First-principles data

amorphous multicomponent oxide with In, Ga and Zn cations in a mole ratio of 1:1:4, Zn atom (bonded to 4 O; 3.11 Å from the defect) at interstitial H (charge +1; as a hydroxyl; nearest metals Zn at 2.3 Å, Ga at 2.4 Å, Zn at 2.5 Å, Ga at 2.6 Å and Zn at 3.1 Å); r2SCAN meta-GGA (remark: such values missed their lab check; a learned potential made the glass; includes a lasting rearrangement of the glass; the sign means little, as η is near 1); ⁶⁷Zn C_Q 6.3 MHz; quadrupolar asymmetry 0.94
amorphous gallium-zinc oxide (2:1 Ga:Zn), Zn atom (bonded to 4 O; 3.96 Å from the defect) at an O vacancy (charge +2; the missing O was bonded to 2 Ga and 1 Zn; nearest metals Zn at 2.2 Å, Ga at 2.7 Å, Ga at 3.3 Å, Ga at 3.5 Å and Zn at 3.5 Å); HSE06 on r2SCAN geometries (remark: such values missed their lab check; a learned potential made the glass; the sign means little, as η is near 1); ⁶⁷Zn C_Q 29.7 MHz
amorphous In-Zn oxide (In:Zn = 2:1), Zn atom (bonded to 4 O; 3.56 Å from the defect) at an O vacancy (charge 0; the missing O was bonded to 2 In and 1 Zn; nearest metals In at 1.5 Å, In at 1.9 Å, Zn at 2.1 Å, Zn at 3.6 Å and In at 3.6 Å); r2SCAN meta-GGA (remark: such values missed their lab check; a learned potential made the glass; includes a lasting rearrangement of the glass); ⁶⁷Zn C_Q 28.8 MHz; quadrupolar asymmetry 0.81
amorphous gallium-zinc oxide (1:1 Ga:Zn), Zn atom (bonded to 4 O; 2.42 Å from the defect) at interstitial H (charge +1; as a hydroxyl; nearest metals Zn at 2.2 Å, Ga at 2.3 Å, Zn at 2.4 Å, Zn at 2.6 Å and Ga at 2.6 Å); r2SCAN meta-GGA (remark: such values missed their lab check; a learned potential made the glass); ⁶⁷Zn C_Q 17.7 MHz; quadrupolar asymmetry 0.10
amorphous indium-zinc oxide (1:2 In:Zn), Zn atom (bonded to 4 O; 3.98 Å from the defect) at an O vacancy holding two H (charge +2; as one H on metal and a hydroxyl; the missing O was bonded to 2 In and 1 Zn; nearest metals Zn at 1.9 Å, In at 2.0 Å, In at 2.0 Å, In at 3.2 Å and Zn at 3.9 Å); HSE06 on r2SCAN geometries (remark: such values missed their lab check; a learned potential made the glass); ⁶⁷Zn C_Q -18.3 MHz
amorphous Ga-Zn oxide (Ga:Zn = 1:5), Zn atom (bonded to 4 O; 3.16 Å from the defect) at interstitial H (charge -1; as H on metal; nearest metals Zn at 1.6 Å, Zn at 1.6 Å, Zn at 2.8 Å, Zn at 2.9 Å and Zn at 3.2 Å); HSE06 on r2SCAN geometries (remark: such values missed their lab check; a learned potential made the glass; usually not the lowest form at this charge; includes a lasting rearrangement of the glass; the sign means little, as η is near 1); ⁶⁷Zn C_Q -15.6 MHz
amorphous indium-zinc oxide (1:5 In:Zn), Zn atom (bonded to 3 O; to 4 O without the defect; 2.37 Å from the defect) at an O vacancy (charge 0; the missing O was bonded to 1 In and 3 Zn; nearest metals Zn at 1.5 Å, Zn at 2.0 Å, Zn at 2.4 Å, In at 2.5 Å and Zn at 3.1 Å); HSE06 on r2SCAN geometries (remark: such values missed their lab check; a learned potential made the glass); ⁶⁷Zn C_Q 39.1 MHz
amorphous In-Ga-Zn oxide (In:Ga:Zn = 3:1:1), Zn atom (bonded to 5 O; to 4 O without the defect; 3.68 Å from the defect) at an O vacancy with one H 3.6 Å away (charge -1; as H on metal; the missing O was bonded to 2 In and 1 Zn; the metals nearest to the vacant site are In at 1.6 Å, In at 2.1 Å, In at 2.2 Å, Zn at 2.6 Å and Zn at 3.1 Å); r2SCAN meta-GGA (remark: such values missed their lab check; a learned potential made the glass; it may ionize in a larger cell; metals trap two of the electrons, and in HSE06 such forms are almost never as stable as charge +1); ⁶⁷Zn C_Q -15.4 MHz; quadrupolar asymmetry 0.75
amorphous In-Ga-Zn oxide (In:Ga:Zn = 3:2:1), Zn atom (bonded to 4 O; 3.78 Å from the defect) at an O vacancy (charge +2; the missing O was bonded to 2 In and 1 Ga; nearest metals Ga at 2.3 Å, In at 2.5 Å, In at 2.6 Å, Zn at 2.9 Å and In at 3.1 Å); HSE06 on r2SCAN geometries (remark: such values missed their lab check; a learned potential made the glass; the sign means little, as η is near 1); ⁶⁷Zn C_Q -21.1 MHz
amorphous multicomponent oxide with In, Ga and Zn cations in a mole ratio of 2:1:3, Zn atom (bonded to 4 O at 1.89 to 2.02 Å), defect-free, quenched sample 7; r2SCAN meta-GGA (remark: such values missed their lab check; a learned potential made the glass); ⁶⁷Zn C_Q 13.7 MHz; quadrupolar asymmetry 0.81
amorphous In-Ga-Zn oxide (In:Ga:Zn = 5:1:6), Zn atom (bonded to 5 O at 2.01 to 2.17 Å), defect-free, quenched sample 6; r2SCAN meta-GGA (remark: such values missed their lab check; a learned potential made the glass); ⁶⁷Zn C_Q 14.9 MHz; quadrupolar asymmetry 0.59
amorphous multicomponent oxide with In, Ga and Zn cations in a mole ratio of 1:3:6, Zn atom (bonded to 3 O and 1 H; to 5 O without the defect; 1.67 Å from the defect) at an O vacancy holding one H (charge -1; as H on metal; the missing O was bonded to 1 Ga and 3 Zn; nearest metals Zn at 1.7 Å, Ga at 1.8 Å, Zn at 2.1 Å, Zn at 2.1 Å and Ga at 3.4 Å); r2SCAN meta-GGA (remark: such values missed their lab check; a learned potential made the glass; it may ionize in a larger cell; metals trap two of the electrons, and in HSE06 such forms are almost never as stable as charge +1); ⁶⁷Zn C_Q 16.7 MHz; quadrupolar asymmetry 0.77
amorphous gallium-zinc oxide (1:2 Ga:Zn), Zn atom (bonded to 4 O at 1.93 to 2.01 Å), defect-free, quenched sample 6; r2SCAN meta-GGA (remark: such values missed their lab check; a learned potential made the glass); ⁶⁷Zn C_Q 7.3 MHz; quadrupolar asymmetry 0.77
amorphous indium-zinc oxide (1:3 In:Zn), Zn atom (bonded to 4 O at 1.92 to 2.00 Å), defect-free, quenched sample 6; r2SCAN meta-GGA (remark: such values missed their lab check; a learned potential made the glass); ⁶⁷Zn C_Q -16.0 MHz; quadrupolar asymmetry 0.55
amorphous multicomponent oxide with In, Ga and Zn cations in a mole ratio of 2:1:2, Zn atom (bonded to 4 O at 1.92 to 2.04 Å), defect-free, quenched sample 7; HSE06 on r2SCAN geometries (remark: such values missed their lab check; a learned potential made the glass); ⁶⁷Zn C_Q -7.2 MHz
amorphous In-Zn oxide (In:Zn = 1:1), Zn atom (bonded to 4 O; 3.10 Å from the defect) at interstitial H (charge -1; as H on metal; nearest metals In at 1.8 Å, Zn at 2.6 Å, In at 3.1 Å, Zn at 3.1 Å and Zn at 3.1 Å); r2SCAN meta-GGA (remark: such values missed their lab check; a learned potential made the glass; usually not the lowest form at this charge); ⁶⁷Zn C_Q -29.2 MHz; quadrupolar asymmetry 0.52
amorphous multicomponent oxide with In, Ga and Zn cations in a mole ratio of 1:3:2, Zn atom (bonded to 4 O; 2.67 Å from the defect) at an O vacancy with one H 2.1 Å away (charge -1; as H on metal; the missing O was bonded to 1 In, 1 Ga and 1 Zn; the metals nearest to the vacant site are Zn at 1.5 Å, Ga at 1.6 Å, In at 2.4 Å, Ga at 3.1 Å and Zn at 3.3 Å); LAK on r2SCAN geometries (remark: such values missed their lab check; a learned potential made the glass; the structure isn't a minimum in HSE06; metals trap two of the electrons, and in HSE06 such forms are almost never as stable as charge +1); ⁶⁷Zn C_Q -12.2 MHz
amorphous InGaZnO4, Zn atom (bonded to 4 O; 1.87 Å from the defect) at an O vacancy (charge +2; the missing O was bonded to 1 In, 1 Ga and 2 Zn; nearest metals Zn at 1.9 Å, Ga at 2.0 Å, Zn at 2.4 Å, In at 2.5 Å and Ga at 3.2 Å); LAK on r2SCAN geometries (remark: such values missed their lab check; a learned potential made the glass); ⁶⁷Zn C_Q 21.0 MHz
amorphous multicomponent oxide with In, Ga and Zn cations in a mole ratio of 1:1:2, Zn atom (neighbours O at 1.88, 1.89 and 1.95 Å; nearest metal In at 2.95 Å; 2.12 Å from the defect) at an O vacancy (charge +2; the missing O was bonded to 1 Ga and 3 Zn; nearest metals Zn at 2.1 Å, Zn at 2.3 Å, Ga at 2.9 Å, Zn at 2.9 Å and Zn at 3.4 Å); r2SCAN meta-GGA (remark: such values missed their lab check; a learned potential made the glass); ⁶⁷Zn C_Q 49.5 MHz; quadrupolar asymmetry 0.42
amorphous multicomponent oxide with In, Ga and Zn cations in a mole ratio of 5:1:3, Zn atom (bonded to 3 O; to 4 O without the defect; 2.59 Å from the defect) at an O vacancy (charge 0; the missing O was bonded to 2 In, 1 Ga and 1 Zn; nearest metals In at 1.7 Å, In at 1.9 Å, Zn at 2.6 Å, Ga at 3.2 Å and Ga at 3.3 Å); HSE06 on r2SCAN geometries (remark: such values missed their lab check; a learned potential made the glass); ⁶⁷Zn C_Q 57.3 MHz
amorphous In-Ga-Zn oxide (In:Ga:Zn = 2:3:1), Zn atom (bonded to 4 O at 1.94 to 2.12 Å), defect-free, quenched sample 6; HSE06 on r2SCAN geometries (remark: such values missed their lab check; a learned potential made the glass); ⁶⁷Zn C_Q 24.1 MHz
amorphous indium-zinc oxide (5:1 In:Zn), Zn atom (bonded to 5 O; 3.37 Å from the defect) at interstitial H (charge -1; as H on metal; nearest metals In at 1.9 Å, In at 1.9 Å, In at 3.1 Å, In at 3.3 Å and Zn at 3.4 Å); LAK on r2SCAN geometries (remark: such values missed their lab check; a learned potential made the glass; usually not the lowest form at this charge; the sign means little, as η is near 1); ⁶⁷Zn C_Q -26.1 MHz
amorphous multicomponent oxide with In, Ga and Zn cations in a mole ratio of 2:1:1, Zn atom (bonded to 3 O and 1 H; to 3 O without the defect; 1.73 Å from the defect) at an O vacancy with one H 2.3 Å away (charge -1; as H on metal; the missing O was bonded to 1 In, 1 Ga and 1 Zn; the metals nearest to the vacant site are Ga at 1.6 Å, In at 1.8 Å, Zn at 2.6 Å, Zn at 2.9 Å and Ga at 3.4 Å); LAK on r2SCAN geometries (remark: such values missed their lab check; a learned potential made the glass; metals trap two of the electrons, and in HSE06 such forms are almost never as stable as charge +1); ⁶⁷Zn C_Q -21.0 MHz